Simulation summary

| Compound | Space group | System | Method | Result |
|---|---|---|---|---|
| NbTaLu₂O₈ | P1̄ | - | HSE06 | calculated minimum direct band gap 5.360 eV |
| Sc2Ti2O7 | Fd-3m | at 16 GPa | HSE06 | atomic volume 10.0 Å³/atom |
| Sr4In4AsP3 | Pm | - | r2SCAN | d_avg (Sr site to first-shell neighbours) 3.363 angstrom |
| CsO2Cl | Cmcm | +3% biaxial strain in the (100) plane, other dimensions held | mTASK | harmonic average of the effective mass of holes over crystal directions 3.342 m0 |